First-principles data

[r2SCAN meta-GGA] CaAuGaAl [Cmc21] (remark: metallic, and in good metals electrons carry most of the heat): bulk modulus divided by modulus of rigidity = 1.63, speed of longitudinal sound waves = 4.47 km/s, transverse sound velocity = 2.60 km/s, Debye velocity = 2.88 km/s, Debye temperature θD = 318 K, minimal lattice thermal conductivity (k_min) = 0.74 W/m·K
[r2SCAN meta-GGA] HfTi2NiIr2Al3 [Amm2] (remark: metallic, and in good metals electrons carry most of the heat): bulk modulus divided by modulus of rigidity = 1.92, speed of longitudinal sound waves = 5.63 km/s, transverse sound velocity = 3.13 km/s, Debye velocity = 3.48 km/s, Debye temperature θD = 418 K, minimal lattice thermal conductivity (k_min) = 1.1 W/m·K
[r2SCAN meta-GGA] Sr2CaPd4Ge3 [P-4m2] (remark: metallic, and in good metals electrons carry most of the heat): bulk modulus divided by modulus of rigidity = 2.98, speed of longitudinal sound waves = 4.07 km/s, transverse sound velocity = 1.96 km/s, Debye velocity = 2.20 km/s, Debye temperature θD = 237 K, minimal lattice thermal conductivity (k_min) = 0.58 W/m·K
[r2SCAN meta-GGA] La2O2(CO3) [Cmcm]: bulk modulus divided by modulus of rigidity = 2.58, speed of longitudinal sound waves = 5.72 km/s, transverse sound velocity = 2.89 km/s, Debye velocity = 3.24 km/s, Debye temperature θD = 397 K, minimal lattice thermal conductivity (k_min) = 1.1 W/m·K
[r2SCAN meta-GGA] Hf2Zr3Rh [Cmmm] (remark: metallic, and in good metals electrons carry most of the heat): bulk modulus divided by modulus of rigidity = 2.32, speed of longitudinal sound waves = 4.24 km/s, transverse sound velocity = 2.22 km/s, Debye velocity = 2.48 km/s, Debye temperature θD = 268 K, minimal lattice thermal conductivity (k_min) = 0.63 W/m·K
[r2SCAN+rVV10] C12H6N4 [P-1]: bulk modulus divided by modulus of rigidity = 2.35, speed of longitudinal sound waves = 4.18 km/s, transverse sound velocity = 2.18 km/s, Debye velocity = 2.44 km/s, Debye temperature θD = 334 K, minimal lattice thermal conductivity (k_min) = 1.0 W/m·K
[r2SCAN meta-GGA] NiAlCr4S8 [F-43m]: bulk modulus divided by modulus of rigidity = 1.94, speed of longitudinal sound waves = 6.52 km/s, transverse sound velocity = 3.60 km/s, Debye velocity = 4.02 km/s, Debye temperature θD = 463 K, minimal lattice thermal conductivity (k_min) = 1.1 W/m·K
[r2SCAN meta-GGA] ScAgAuAl [F-43m] (remark: metallic, and in good metals electrons carry most of the heat): bulk modulus divided by modulus of rigidity = 3.77, speed of longitudinal sound waves = 4.23 km/s, transverse sound velocity = 1.87 km/s, Debye velocity = 2.11 km/s, Debye temperature θD = 242 K, minimal lattice thermal conductivity (k_min) = 0.66 W/m·K
[r2SCAN meta-GGA] TaPt3 [P21/m] (remark: metallic, and in good metals electrons carry most of the heat): bulk modulus divided by modulus of rigidity = 2.58, speed of longitudinal sound waves = 4.60 km/s, transverse sound velocity = 2.33 km/s, Debye velocity = 2.61 km/s, Debye temperature θD = 311 K, minimal lattice thermal conductivity (k_min) = 0.83 W/m·K
[r2SCAN meta-GGA] Pd3Bi2S2 [C2/m] (remark: metallic, and in good metals electrons carry most of the heat): bulk modulus divided by modulus of rigidity = 4.13, speed of longitudinal sound waves = 2.99 km/s, transverse sound velocity = 1.28 km/s, Debye velocity = 1.44 km/s, Debye temperature θD = 155 K, minimal lattice thermal conductivity (k_min) = 0.40 W/m·K
[r2SCAN meta-GGA] CrMnGaC [P-3m1] (remark: metallic, and in good metals electrons carry most of the heat): bulk modulus divided by modulus of rigidity = 1.38, speed of longitudinal sound waves = 6.63 km/s, transverse sound velocity = 4.02 km/s, Debye velocity = 4.45 km/s, Debye temperature θD = 590 K, minimal lattice thermal conductivity (k_min) = 1.6 W/m·K
[r2SCAN meta-GGA] MgTaSn [P4/nmm] (remark: metallic, and in good metals electrons carry most of the heat): bulk modulus divided by modulus of rigidity = 2.45, speed of longitudinal sound waves = 4.07 km/s, transverse sound velocity = 2.09 km/s, Debye velocity = 2.34 km/s, Debye temperature θD = 253 K, minimal lattice thermal conductivity (k_min) = 0.60 W/m·K